[SevenNet-0 (machine-learned potential)] Hf3ScN2S2 (P3m1, no. 156): volume = 14.5 Å³ per atom
[GFN1-xTB (tight binding)] Al2GaP2As (P3m1, no. 156), -1% strain applied along the [11-20] axis: volume = 21.8 Å³ per atom
[HSE06 hybrid DFT] HgCd2Se3 (Cc, no. 9), -0.75% (001) biaxial strain: volume = 29.0 Å³ per atom
[PET-MAD-S 1.6 (machine-learned potential)] CsHS (I4mm): volume = 32.6 Å³ per atom